Calculated properties

Sb$_{2}$SnTi$_{4}$ [I$\bar{4}$2d, No. 122] was studied in r²SCAN, where its heat of formation equals -0.47 eV/atom. K2AgMoBr6 [R-3m] was studied in r2SCAN+U+rVV10, where its heat of formation equals -1.21 eV/atom. Ta7Mo [Cmmm] was studied in r²SCAN, where its heat of formation equals -0.05 eV/atom. AlLaSc [P4/nmm, No. 129] was studied in r²SCAN, where its heat of formation equals -0.27 eV/atom. Ba$_{2}$CaMg$_{2}$O$_{16}$Si$_{4}$Sr$_{3}$ [P3m1, No. 156] was studied in r²SCAN, where its heat of formation equals -3.26 eV/atom. Within r²SCAN, Nb4Ru [C2/m] is found to have a heat of formation of -0.15 eV/atom. Within r²SCAN, K$_{4}$NpO$_{8}$Pu$_{3}$ [R$\bar{3}$m, No. 166] is found to have a heat of formation of -2.72 eV/atom. Cu$_{5}$FePd$_{2}$ [Pbam, No. 55] was studied in r²SCAN, where its heat of formation equals -0.06 eV/atom.